DFT results

Crystal, Symmetry, System, Theory, Result
tetragonal ZrOS, "P4/nmm, No. 129", "(110) biaxial strain, ε = -2.4%", r²SCAN, harmonic average of the effective mass of holes over crystal directions 0.502 m0; energy difference ΔE with respect to the unstrained lattice 18.29 meV atom⁻¹; direction-averaged in-plane stress σ_ip (positive for tension) -9.220 GPa
tetragonal PbTiO3, P4mm, at 4 GPa, GGA-PBEsol, harmonic average of the effective mass of holes over crystal directions 0.434 m0
trigonal Ga₂AlN₃, "P3m1, No. 156", "(0001) biaxial strain, ε = +2%", r²SCAN, harmonic average of the effective mass of holes over crystal directions 0.501 m0
ZrTiO4, Cmmm, +1% biaxial strain in the (001) plane, GGA-PBEsol, harmonic average of the effective mass of holes over crystal directions 2.200 m0